According to PBE0-D3(BJ)//ωB97X-D3(BJ), the dipolar dissociation (DD) channel e⁻ + OsH2 → H⁻ + [OsH]⁺ + e⁻ (gas phase) (remark: not checked against measurements) has a thermochemical onset at 0 K of 10.38 eV.
At the ωB97M-V//ωB97X-D3(BJ) level, the gas-phase dissociative ionization e⁻ + MoCl2(NMe2) → MoCl(NMe2)⁺ + Cl + 2 e⁻ (remark: not checked against measurements) shows a thermochemical onset at 0 K of 11.24 eV.
At the B2GP-PLYP-D3(BJ)//ωB97X-D3(BJ) level, the gas-phase ion-pair formation e⁻ + HfMeCl → HfCl⁺ + CH3⁻ + e⁻ (remark: not checked against measurements) shows a thermochemical onset at 0 K of 10.08 eV.
According to CCSD(T)//ωB97X-D3(BJ), the gas-phase dissociative electron attachment e⁻ + Ru(CO)(CNMe) → Ru(CO) + CNMe⁻ (as loosely held pieces) (CNMe: methyl isocyanide) (remark: not checked against measurements; some of this molecule's thresholds have a large triples correction; a ground state's spin is unsure) has a thermochemical onset at 0 K of 2.14 eV.
According to r2SCAN-D4//ωB97X-D3(BJ), SiF2Br⁺ formation from gas-phase SiF2Br2 (e⁻ + SiF2Br2 → SiF2Br⁺ + Br + 2e⁻) (remark: not checked against measurements) has a thermochemical onset at 0 K of 12.53 eV.
According to PBE0-D3(BJ)//ωB97X-D3(BJ), the gas-phase dissociative ionization e⁻ + SiF2(NHMe) → SiF(NHMe) + F⁺ + 2 e⁻ (remark: not checked against measurements) has a thermochemical onset at 0 K of 21.93 eV.
According to ωB97M-V//ωB97X-D3(BJ), dissociative electron capture by gaseous WF2Cl to give WF2 + Cl⁻ (remark: not checked against measurements; a ground state's spin is unsure) has a thermochemical onset at 0 K of 0.23 eV.
At the B2GP-PLYP-D3(BJ)//ωB97X-D3(BJ) level, the gas-phase dissociative ionization e⁻ + SiEt4 → SiEt3 + C2H5⁺ + 2 e⁻ (remark: not checked against measurements) shows a thermochemical onset at 0 K of 11.77 eV.